Simulation summary

O vacancy with 2 N in place of 2 O beside it near the interface of amorphous Al2O3 on monolayer MoS2, 1.5 Å into the amorphous Al2O3 from interface 1 by HISS (remark: one site in one model; includes a wider rearrangement of the stack; its depth differs with its charge; the same calculation in HSE06 missed its lab check) -> trap level E_t(+3/+1) measured from E_V of the MoS2 monolayer 0.80 eV
S-on-O substitution near the interface between an amorphous HfO2 overlayer and a MoS2 monolayer, 0.9 Å into the amorphous HfO2 from interface 2, at a site bonded to 3 Hf by r2SCAN+rVV10 (remark: one site in one model; a metastable level in HSE06; a nearby site is lower; a lower state of another sort isn't counted; includes a wider rearrangement of the stack; the same calculation in HSE06 missed its lab check) -> trap level E_t(+2/+1) measured from E_V of the MoS2 monolayer 1.53 eV
Mo-on-Si substitution near the interface between an amorphous SiO2 overlayer and a MoS2 monolayer, 6.9 Å into the amorphous SiO2 from interface 2, at a site bonded to 4 O by HSE06+D3(BJ) (remark: one site in one model; this method missed its lab check) -> trap level E_t(+1/0) measured from E_V of the MoS2 monolayer 0.53 eV, thermodynamic (+1/0) charge-state transition level below the CB minimum of single-layer MoS2 1.59 eV, (+1/0) charge transition level above the a-SiO2 VBM 3.27 eV, trap level (+1/0) below E_C of a-SiO2 4.20 eV
V_S+F near the h-BN/1L-MoS2 interface, 1.5 Å into the monolayer MoS2 from interface 1 by r2SCAN+rVV10 (remark: one site in one model; one charge is only metastable; includes a wider rearrangement of the stack; the same calculation in HSE06 missed its lab check) -> trap level E_t(0/-1) measured from E_V of the MoS2 monolayer 1.81 eV